When KNaGa$_2$Ti$_4$O$_{12}$ in P$\bar{1}$, no. 2 is calculated with r2SCAN+rVV10, the shear modulus is 29 GPa and the tensile modulus is 79 GPa.
We ran r2SCAN+rVV10 on Li2Pb2TeSe2 in R-3m and found that its shear modulus is 25 GPa and its tensile modulus is 62 GPa.
We ran r2SCAN+rVV10 on In$_{32}$GeBi$_{30}$Te in Cm, no. 8 and found that its shear modulus is 14 GPa and its tensile modulus is 38 GPa.
We ran r2SCAN+D4 on La$_5$Au$_2$Bi$_3$Sb$_2$ in P$\bar{3}$m1, no. 164 and found that its shear modulus is 33 GPa and its tensile modulus is 85 GPa.